Simulation summary

Formula; Case; Functional; Remark; Result
gas-phase protolysis PtH(CH3)(cod) + H2 → PtH2(cod) + CH4; cod: 1,5-cyclooctadiene; transition-state theory with Eckart tunneling on PBE0-D3(BJ)//ωB97X-D3(BJ); the same calculation in ωB97M-V missed its lab check on rates; "log10 of the rate constant in cm³ molecule⁻¹ s⁻¹ (100 °C, high-pressure limit) -25.6; log10 of the rate constant in cm³ molecule⁻¹ s⁻¹ (200 °C, high-pressure limit) -22.9; log10 of the rate constant in cm³ molecule⁻¹ s⁻¹ (300 °C, high-pressure limit) -21.1; log10 of the rate constant in cm³ molecule⁻¹ s⁻¹ (400 °C, high-pressure limit) -19.8"
gas-phase ligand exchange Ru(acac)2(CO)2 + SiH2I2 → Ru(acac)I(CO)2 + SiH2IOC(CH3)(CHC(CH3)(O)); acac: acetylacetonate; transition-state theory with Eckart tunneling on PW6B95-D3(BJ)//ωB97X-D3(BJ) (ωB97X-V for some structures); not checked against measurements; "log10 of the rate constant in cm³ molecule⁻¹ s⁻¹ (100 °C, high-pressure limit) -23.6; log10 of the rate constant in cm³ molecule⁻¹ s⁻¹ (200 °C, high-pressure limit) -22.0; log10 of the rate constant in cm³ molecule⁻¹ s⁻¹ (300 °C, high-pressure limit) -21.0; log10 of the rate constant in cm³ molecule⁻¹ s⁻¹ (400 °C, high-pressure limit) -20.3"
gas-phase silyl group transfer between PtCl2(CO)2 and SiHCl3 producing Pt(SiCl3)Cl(CO)2 and HCl; -; transition-state theory with Eckart tunneling on ωB97M-V//ωB97X-D3(BJ); "not checked against measurements; a lower saddle may exist"; "log10 of the rate constant in cm³ molecule⁻¹ s⁻¹ (100 °C, high-pressure limit) -32.6; log10 of the rate constant in cm³ molecule⁻¹ s⁻¹ (200 °C, high-pressure limit) -29.0; log10 of the rate constant in cm³ molecule⁻¹ s⁻¹ (300 °C, high-pressure limit) -26.6; log10 of the rate constant in cm³ molecule⁻¹ s⁻¹ (400 °C, high-pressure limit) -24.9"
reaction of TaCl4F with HF to form TaCl3F2 and HCl in the gas phase; -; transition-state theory with Eckart tunneling on PW6B95-D3(BJ)//ωB97X-D3(BJ); "the same calculation in ωB97M-V missed its lab check on rates; overstated, as the saddle lies below the reactants"; "log10 of the rate constant in cm³ molecule⁻¹ s⁻¹ (100 °C, high-pressure limit) -13.0; log10 of the rate constant in cm³ molecule⁻¹ s⁻¹ (200 °C, high-pressure limit) -13.0; log10 of the rate constant in cm³ molecule⁻¹ s⁻¹ (300 °C, high-pressure limit) -12.9; log10 of the rate constant in cm³ molecule⁻¹ s⁻¹ (400 °C, high-pressure limit) -12.8"
reaction of WCl5 with PH3 to form W(PH2)Cl4 and HCl in the gas phase; -; transition-state theory with Eckart tunneling on CCSD(T)//ωB97X-D3(BJ); "the same calculation in ωB97M-V missed its lab check on rates; strong spin-orbit coupling is left out; its basis overbinds saddles with such heavy atoms, so the barrier is probably too low"; "log10 of the rate constant in cm³ molecule⁻¹ s⁻¹ (100 °C, high-pressure limit) -23.4; log10 of the rate constant in cm³ molecule⁻¹ s⁻¹ (200 °C, high-pressure limit) -21.3; log10 of the rate constant in cm³ molecule⁻¹ s⁻¹ (300 °C, high-pressure limit) -19.9; log10 of the rate constant in cm³ molecule⁻¹ s⁻¹ (400 °C, high-pressure limit) -18.8"
gas-phase ligand exchange between WH2Cl3 and SiH4 to form WH3Cl2 and SiH3Cl; -; transition-state theory with Eckart tunneling on PBE0-D3(BJ)//ωB97X-D3(BJ); "not checked against measurements; a structure keeps a stray imaginary mode; strong spin-orbit coupling is left out"; "log10 of the rate constant in cm³ molecule⁻¹ s⁻¹ (100 °C, high-pressure limit) -21.3; log10 of the rate constant in cm³ molecule⁻¹ s⁻¹ (200 °C, high-pressure limit) -19.8; log10 of the rate constant in cm³ molecule⁻¹ s⁻¹ (300 °C, high-pressure limit) -18.7; log10 of the rate constant in cm³ molecule⁻¹ s⁻¹ (400 °C, high-pressure limit) -18.0"
reaction of SiH2I2 with (CH3)2NNH2 to form SiH2INHN(CH3)2 and HI in the gas phase; -; transition-state theory with Eckart tunneling on PW6B95-D3(BJ)//ωB97X-D3(BJ); the same calculation in ωB97M-V missed its lab check on rates; "log10 of the rate constant in cm³ molecule⁻¹ s⁻¹ (100 °C, high-pressure limit) -17.3; log10 of the rate constant in cm³ molecule⁻¹ s⁻¹ (200 °C, high-pressure limit) -16.9; log10 of the rate constant in cm³ molecule⁻¹ s⁻¹ (300 °C, high-pressure limit) -16.6; log10 of the rate constant in cm³ molecule⁻¹ s⁻¹ (400 °C, high-pressure limit) -16.3"
the gas-phase protolysis Nb(CH3O)F4 + CH3OH → Nb(CH3O)2F3 + HF; -; transition-state theory with Eckart tunneling on PW6B95-D3(BJ)//ωB97X-D3(BJ); "the same calculation in ωB97M-V missed its lab check on rates; overstated, as the saddle lies below the reactants"; "log10 of the rate constant in cm³ molecule⁻¹ s⁻¹ (100 °C, high-pressure limit) -15.4; log10 of the rate constant in cm³ molecule⁻¹ s⁻¹ (200 °C, high-pressure limit) -15.3; log10 of the rate constant in cm³ molecule⁻¹ s⁻¹ (300 °C, high-pressure limit) -15.1; log10 of the rate constant in cm³ molecule⁻¹ s⁻¹ (400 °C, high-pressure limit) -15.0"
(EtCp)Rh(CO)2 + N2H4 gas-phase protolysis to Rh(NH2NH)(CO)2 + EtCpH; EtCpH: 1-ethylcyclopentadiene; transition-state theory with Eckart tunneling on PW6B95-D3(BJ)//ωB97X-D3(BJ); the same calculation in ωB97M-V missed its lab check on rates; "log10 of the rate constant in cm³ molecule⁻¹ s⁻¹ (100 °C, high-pressure limit) -32.4; log10 of the rate constant in cm³ molecule⁻¹ s⁻¹ (200 °C, high-pressure limit) -28.7; log10 of the rate constant in cm³ molecule⁻¹ s⁻¹ (300 °C, high-pressure limit) -26.2; log10 of the rate constant in cm³ molecule⁻¹ s⁻¹ (400 °C, high-pressure limit) -24.5"
gas-phase ligand exchange between Ga(CH3)3 and GeH4 to form GaH(CH3)2 and GeH3CH3; -; transition-state theory with Eckart tunneling on r2SCAN-D4//ωB97X-D3(BJ); not checked against measurements; "log10 of the rate constant in cm³ molecule⁻¹ s⁻¹ (100 °C, high-pressure limit) -31.2; log10 of the rate constant in cm³ molecule⁻¹ s⁻¹ (200 °C, high-pressure limit) -27.5; log10 of the rate constant in cm³ molecule⁻¹ s⁻¹ (300 °C, high-pressure limit) -25.0; log10 of the rate constant in cm³ molecule⁻¹ s⁻¹ (400 °C, high-pressure limit) -23.2"
gas-phase ligand exchange between In(CH3)3 and SiF4 to form In(CH3)2F and SiF3CH3; -; transition-state theory with Eckart tunneling on PBE0-D3(BJ)//ωB97X-D3(BJ); not checked against measurements; "log10 of the rate constant in cm³ molecule⁻¹ s⁻¹ (100 °C, high-pressure limit) -23.6; log10 of the rate constant in cm³ molecule⁻¹ s⁻¹ (200 °C, high-pressure limit) -21.8; log10 of the rate constant in cm³ molecule⁻¹ s⁻¹ (300 °C, high-pressure limit) -20.5; log10 of the rate constant in cm³ molecule⁻¹ s⁻¹ (400 °C, high-pressure limit) -19.6"
gas-phase ligand exchange between MoO2I2 and BCl3 to form MoO2ClI and BCl2I; -; transition-state theory with Eckart tunneling on PW6B95-D3(BJ)//ωB97X-D3(BJ); "not checked against measurements; a lower saddle may exist"; "log10 of the rate constant in cm³ molecule⁻¹ s⁻¹ (100 °C, high-pressure limit) -23.7; log10 of the rate constant in cm³ molecule⁻¹ s⁻¹ (200 °C, high-pressure limit) -21.8; log10 of the rate constant in cm³ molecule⁻¹ s⁻¹ (300 °C, high-pressure limit) -20.6; log10 of the rate constant in cm³ molecule⁻¹ s⁻¹ (400 °C, high-pressure limit) -19.7"
homogeneous gas reaction Al(C2H5)3 + F → Al(CH3CH)(C2H5)2 + HF (abstraction by F); -; transition-state theory with Eckart tunneling on ωB97M-V//ωB97X-D3(BJ); "in ωB97M-V at 300 °C it's limited by collisions, so only an upper bound; overstated, as the saddle lies below the reactants; the pair may be trapped as a complex"; "log10 of the rate constant in cm³ molecule⁻¹ s⁻¹ (100 °C, high-pressure limit) -9.3; log10 of the rate constant in cm³ molecule⁻¹ s⁻¹ (200 °C, high-pressure limit) -9.2; log10 of the rate constant in cm³ molecule⁻¹ s⁻¹ (300 °C, high-pressure limit) -9.2; log10 of the rate constant in cm³ molecule⁻¹ s⁻¹ (400 °C, high-pressure limit) -9.1"
homogeneous gas reaction IrH(CO)4 + O → Ir(CO)4 + OH (abstraction by O); -; transition-state theory with Eckart tunneling on PW6B95-D3(BJ)//ωB97X-D3(BJ); "not checked against measurements; overstated, as the saddle lies below the reactants; strong spin-orbit coupling is left out"; "log10 of the rate constant in cm³ molecule⁻¹ s⁻¹ (100 °C, high-pressure limit) -10.6; log10 of the rate constant in cm³ molecule⁻¹ s⁻¹ (200 °C, high-pressure limit) -10.8; log10 of the rate constant in cm³ molecule⁻¹ s⁻¹ (300 °C, high-pressure limit) -10.9; log10 of the rate constant in cm³ molecule⁻¹ s⁻¹ (400 °C, high-pressure limit) -11.0"
gas-phase addition of Si2H6 to copper mono(acetylacetonate) producing Cu(SiH3)2(acac); acac: acetylacetonate; transition-state theory with Eckart tunneling on ωB97M-V//ωB97X-D3(BJ); "this method missed its lab check on rates; in ωB97M-V at 300 °C it's limited by collisions, so only an upper bound; overstated, as the saddle lies below the reactants; may be far slower at low pressure"; "log10 of the rate constant in cm³ molecule⁻¹ s⁻¹ (100 °C, high-pressure limit) -9.5; log10 of the rate constant in cm³ molecule⁻¹ s⁻¹ (200 °C, high-pressure limit) -9.4; log10 of the rate constant in cm³ molecule⁻¹ s⁻¹ (300 °C, high-pressure limit) -9.4; log10 of the rate constant in cm³ molecule⁻¹ s⁻¹ (400 °C, high-pressure limit) -9.4"
the gas-phase protolysis WO(OH)3F + H2O → WO(OH)4 + HF; -; transition-state theory with Eckart tunneling on PW6B95-D3(BJ)//ωB97X-D3(BJ); the same calculation in ωB97M-V missed its lab check on rates; "log10 of the rate constant in cm³ molecule⁻¹ s⁻¹ (100 °C, high-pressure limit) -16.7; log10 of the rate constant in cm³ molecule⁻¹ s⁻¹ (200 °C, high-pressure limit) -16.0; log10 of the rate constant in cm³ molecule⁻¹ s⁻¹ (300 °C, high-pressure limit) -15.6; log10 of the rate constant in cm³ molecule⁻¹ s⁻¹ (400 °C, high-pressure limit) -15.3"
Pt(acac)2 + SiH2Cl2 → Pt(SiHCl2)(acac) + Hacac (gas-phase silylation); Hacac: acetylacetone (enol), acac: acetylacetonate; transition-state theory with Eckart tunneling on ωB97M-V//ωB97X-D3(BJ); not checked against measurements; "log10 of the rate constant in cm³ molecule⁻¹ s⁻¹ (100 °C, high-pressure limit) -28.6; log10 of the rate constant in cm³ molecule⁻¹ s⁻¹ (200 °C, high-pressure limit) -25.5; log10 of the rate constant in cm³ molecule⁻¹ s⁻¹ (300 °C, high-pressure limit) -23.5; log10 of the rate constant in cm³ molecule⁻¹ s⁻¹ (400 °C, high-pressure limit) -22.1"
gas-phase HCl activation by Mo(C6H6)(CO)2 through oxidative addition to yield MoH(C6H6)Cl(CO)2; -; transition-state theory with Eckart tunneling on ωB97M-V//ωB97X-D3(BJ); "this method missed its lab check on rates; in ωB97M-V at 300 °C it's limited by collisions, so only an upper bound; part of the path wasn't followed, so the barrier may be higher; overstated, as the saddle lies below the reactants; may be far slower at low pressure"; "log10 of the rate constant in cm³ molecule⁻¹ s⁻¹ (100 °C, high-pressure limit) -9.4; log10 of the rate constant in cm³ molecule⁻¹ s⁻¹ (200 °C, high-pressure limit) -9.4; log10 of the rate constant in cm³ molecule⁻¹ s⁻¹ (300 °C, high-pressure limit) -9.3; log10 of the rate constant in cm³ molecule⁻¹ s⁻¹ (400 °C, high-pressure limit) -9.4"
gas-phase abstraction Ru(PhEt)(chd) + F → Ru(cyclo[CH2CHCHCHCHCH])(PhEt) + HF; PhEt: ethylbenzene, chd: 1,3-cyclohexadiene; transition-state theory with Eckart tunneling on r2SCAN-D4//ωB97X-D3(BJ); "not checked against measurements; in ωB97M-V at 300 °C it's limited by collisions, so only an upper bound; overstated, as the saddle lies below the reactants"; "log10 of the rate constant in cm³ molecule⁻¹ s⁻¹ (100 °C, high-pressure limit) -9.3; log10 of the rate constant in cm³ molecule⁻¹ s⁻¹ (200 °C, high-pressure limit) -9.2; log10 of the rate constant in cm³ molecule⁻¹ s⁻¹ (300 °C, high-pressure limit) -9.2; log10 of the rate constant in cm³ molecule⁻¹ s⁻¹ (400 °C, high-pressure limit) -9.2"
homogeneous gas reaction Ta(CH3O)5 + H → Ta(CH3O)4(HCHO) + H2 (abstraction by H); -; transition-state theory with Eckart tunneling on PW6B95-D3(BJ)//ωB97X-D3(BJ); not checked against measurements; "log10 of the rate constant in cm³ molecule⁻¹ s⁻¹ (100 °C, high-pressure limit) -12.8; log10 of the rate constant in cm³ molecule⁻¹ s⁻¹ (200 °C, high-pressure limit) -12.4; log10 of the rate constant in cm³ molecule⁻¹ s⁻¹ (300 °C, high-pressure limit) -12.1; log10 of the rate constant in cm³ molecule⁻¹ s⁻¹ (400 °C, high-pressure limit) -11.9"
gas-phase ligand exchange between MoF5 and SiH2Cl2 to form MoHF4 and SiHCl2F; -; transition-state theory with Eckart tunneling on r2SCAN-D4//ωB97X-D3(BJ) (ωB97X-V for some structures); not checked against measurements; "log10 of the rate constant in cm³ molecule⁻¹ s⁻¹ (100 °C, high-pressure limit) -19.8; log10 of the rate constant in cm³ molecule⁻¹ s⁻¹ (200 °C, high-pressure limit) -18.9; log10 of the rate constant in cm³ molecule⁻¹ s⁻¹ (300 °C, high-pressure limit) -18.2; log10 of the rate constant in cm³ molecule⁻¹ s⁻¹ (400 °C, high-pressure limit) -17.7"
gas-phase reaction HfCp2Cl2 + cyclo[OSiH2OSiH2] → Hf(OSiH2OSiH2(cyclo[CHCHCHCHCH]))CpCl2; "second reactant: a molecular model of a siloxane ring of two Si; surface modeled: silica"; transition-state theory with Eckart tunneling on PW6B95-D3(BJ)//ωB97X-D3(BJ); not checked against measurements; "log10 of the rate constant in cm³ molecule⁻¹ s⁻¹ (100 °C, high-pressure limit) -24.0; log10 of the rate constant in cm³ molecule⁻¹ s⁻¹ (200 °C, high-pressure limit) -22.1; log10 of the rate constant in cm³ molecule⁻¹ s⁻¹ (300 °C, high-pressure limit) -20.9; log10 of the rate constant in cm³ molecule⁻¹ s⁻¹ (400 °C, high-pressure limit) -20.0"
gas-phase ligand exchange between HfI4 and SiCl4 to form HfClI3 and SiCl3I; -; transition-state theory with Eckart tunneling on PW6B95-D3(BJ)//ωB97X-D3(BJ); not checked against measurements; "log10 of the rate constant in cm³ molecule⁻¹ s⁻¹ (100 °C, high-pressure limit) -27.8; log10 of the rate constant in cm³ molecule⁻¹ s⁻¹ (200 °C, high-pressure limit) -25.0; log10 of the rate constant in cm³ molecule⁻¹ s⁻¹ (300 °C, high-pressure limit) -23.1; log10 of the rate constant in cm³ molecule⁻¹ s⁻¹ (400 °C, high-pressure limit) -21.8"
the gas-phase protolysis SiI(CH3)3 + HI → SiI2(CH3)2 + CH4; -; transition-state theory with Eckart tunneling on ωB97M-V//ωB97X-D3(BJ); this method missed its lab check on rates; "log10 of the rate constant in cm³ molecule⁻¹ s⁻¹ (100 °C, high-pressure limit) -35.3; log10 of the rate constant in cm³ molecule⁻¹ s⁻¹ (200 °C, high-pressure limit) -30.7; log10 of the rate constant in cm³ molecule⁻¹ s⁻¹ (300 °C, high-pressure limit) -27.7; log10 of the rate constant in cm³ molecule⁻¹ s⁻¹ (400 °C, high-pressure limit) -25.6"
reaction of SiH2Cl2 with CH3C(O)OH to form SiHCl2OC(CH3)(O) and H2 in the gas phase; -; transition-state theory with Eckart tunneling on CCSD(T)//ωB97X-D3(BJ); the same calculation in ωB97M-V missed its lab check on rates; "log10 of the rate constant in cm³ molecule⁻¹ s⁻¹ (100 °C, high-pressure limit) -26.7; log10 of the rate constant in cm³ molecule⁻¹ s⁻¹ (200 °C, high-pressure limit) -24.3; log10 of the rate constant in cm³ molecule⁻¹ s⁻¹ (300 °C, high-pressure limit) -22.7; log10 of the rate constant in cm³ molecule⁻¹ s⁻¹ (400 °C, high-pressure limit) -21.6"
reaction of WO(OH)3Cl with H2O to form WO(OH)4 and HCl in the gas phase; -; transition-state theory with Eckart tunneling on r2SCAN-D4//ωB97X-D3(BJ); the same calculation in ωB97M-V missed its lab check on rates; "log10 of the rate constant in cm³ molecule⁻¹ s⁻¹ (100 °C, high-pressure limit) -13.2; log10 of the rate constant in cm³ molecule⁻¹ s⁻¹ (200 °C, high-pressure limit) -13.2; log10 of the rate constant in cm³ molecule⁻¹ s⁻¹ (300 °C, high-pressure limit) -13.3; log10 of the rate constant in cm³ molecule⁻¹ s⁻¹ (400 °C, high-pressure limit) -13.3"
protonolysis channel of the gas-phase ZrF4 + HN(CH3)2 reaction leading to Zr(N(CH3)2)F3 + HF; -; transition-state theory with Eckart tunneling on ωB97M-V//ωB97X-D3(BJ); this method missed its lab check on rates; "log10 of the rate constant in cm³ molecule⁻¹ s⁻¹ (100 °C, high-pressure limit) -24.3; log10 of the rate constant in cm³ molecule⁻¹ s⁻¹ (200 °C, high-pressure limit) -21.8; log10 of the rate constant in cm³ molecule⁻¹ s⁻¹ (300 °C, high-pressure limit) -20.1; log10 of the rate constant in cm³ molecule⁻¹ s⁻¹ (400 °C, high-pressure limit) -19.0"
homogeneous gas reaction Al(CH3)3 + O → Al(CH2)(CH3)2 + OH (abstraction by O); -; transition-state theory with Eckart tunneling on PBE0-D3(BJ)//ωB97X-D3(BJ); "in ωB97M-V at 300 °C it's limited by collisions, so only an upper bound; overstated, as the saddle lies below the reactants; the pair may be trapped as a complex"; "log10 of the rate constant in cm³ molecule⁻¹ s⁻¹ (100 °C, high-pressure limit) -9.2; log10 of the rate constant in cm³ molecule⁻¹ s⁻¹ (200 °C, high-pressure limit) -9.2; log10 of the rate constant in cm³ molecule⁻¹ s⁻¹ (300 °C, high-pressure limit) -9.1; log10 of the rate constant in cm³ molecule⁻¹ s⁻¹ (400 °C, high-pressure limit) -9.1"
V(N(CH3)2)4 + N2H4 → V(N(CH3)2)3(NH2NH) + HN(CH3)2 (gas phase); -; transition-state theory with Eckart tunneling on PW6B95-D3(BJ)//ωB97X-D3(BJ); "the same calculation in ωB97M-V missed its lab check on rates; part of the path wasn't followed, so the barrier may be higher"; "log10 of the rate constant in cm³ molecule⁻¹ s⁻¹ (100 °C, high-pressure limit) -23.8; log10 of the rate constant in cm³ molecule⁻¹ s⁻¹ (200 °C, high-pressure limit) -21.9; log10 of the rate constant in cm³ molecule⁻¹ s⁻¹ (300 °C, high-pressure limit) -20.6; log10 of the rate constant in cm³ molecule⁻¹ s⁻¹ (400 °C, high-pressure limit) -19.6"
the gas-phase oxidative addition RhCl3 + CH3CH2I → Rh(C2H5)Cl3I; -; transition-state theory with Eckart tunneling on PBE0-D3(BJ)//ωB97X-D3(BJ); "the same calculation in ωB97M-V missed its lab check on rates; a ground state's spin is unsure; needs a change of spin, so may be far slower; another path, which needs no crossing of spins, may set the rate; may be far slower at low pressure; backside and radical paths weren't searched"; "log10 of the rate constant in cm³ molecule⁻¹ s⁻¹ (100 °C, triplet path, high-pressure limit) -15.8; log10 of the rate constant in cm³ molecule⁻¹ s⁻¹ (200 °C, triplet path, high-pressure limit) -15.5; log10 of the rate constant in cm³ molecule⁻¹ s⁻¹ (300 °C, triplet path, high-pressure limit) -15.2; log10 of the rate constant in cm³ molecule⁻¹ s⁻¹ (400 °C, triplet path, high-pressure limit) -15.0"
reaction of SiH2FN(CH3)2 with HF to form SiHF2N(CH3)2 and H2 in the gas phase; -; transition-state theory with Eckart tunneling on CCSD(T)//ωB97X-D3(BJ); the same calculation in ωB97M-V missed its lab check on rates; "log10 of the rate constant in cm³ molecule⁻¹ s⁻¹ (100 °C, high-pressure limit) -29.0; log10 of the rate constant in cm³ molecule⁻¹ s⁻¹ (200 °C, high-pressure limit) -25.7; log10 of the rate constant in cm³ molecule⁻¹ s⁻¹ (300 °C, high-pressure limit) -23.5; log10 of the rate constant in cm³ molecule⁻¹ s⁻¹ (400 °C, high-pressure limit) -21.9"
reaction of Mo(NH2)2Cl3 with NH3 to form Mo(NH2)3Cl2 and HCl in the gas phase; -; transition-state theory with Eckart tunneling on PW6B95-D3(BJ)//ωB97X-D3(BJ); the same calculation in ωB97M-V missed its lab check on rates; "log10 of the rate constant in cm³ molecule⁻¹ s⁻¹ (100 °C, high-pressure limit) -16.0; log10 of the rate constant in cm³ molecule⁻¹ s⁻¹ (200 °C, high-pressure limit) -15.5; log10 of the rate constant in cm³ molecule⁻¹ s⁻¹ (300 °C, high-pressure limit) -15.2; log10 of the rate constant in cm³ molecule⁻¹ s⁻¹ (400 °C, high-pressure limit) -14.9"